Calculated properties

At the a dielectric-dependent hybrid with spin–orbit coupling level, the Sr$_{0.5}$Pb$_{0.5}$Hf$_{0.5}$Ti$_{0.5}$O$_3$/KTaO$_3$ heterojunction grown on Sr$_{0.5}$Pb$_{0.5}$Hf$_{0.5}$Ti$_{0.5}$O$_3$(001) shows a VBO (first layer relative to the second layer) of 0.994 eV, a calculated band gap E$_g$ of the first layer of 3.41 eV and a calculated band gap E$_g$ of the second layer of 3.73 eV.